At the LAK ΔSCF on r2SCAN geometries level, an O atom (neighbours Ga at 1.85 Å (which has 4 O), Zn at 1.97 Å (3 O), Zn at 2.06 Å (3 O), Zn at 2.09 Å (5 O); 2.75 Å from the defect) at an O vacancy (charge 0; the missing O was bonded to 1 Ga and 2 Zn; nearest metals Ga at 1.5 Å, Zn at 1.6 Å, Zn at 2.0 Å, Ga at 3.1 Å and Zn at 3.6 Å) in non-crystalline Ga-Zn oxide of metal composition Ga:Zn = 1:2 (remark: not checked against measurements; a learned potential made the glass) shows an EB(O 1s) − ⟨EB(O 1s, defect-free film)⟩ of -0.40 eV.